We ran r2SCAN+rVV10 on Sm3RuGa3 in #63 and found that its density ρ is 8.18 g/cm^3, its decomposition energy (negative if stable) is 67 meV/atom and its Fermi-level density of states is 0.49 per eV per atom.